Calculated properties

- HfPt3Pd4 in Immm, (010) surface, 9.9 Å film: HSE06 (remark: doubtful: it includes the strain energy of another functional's geometry) γ_surf 1.89 J/m^2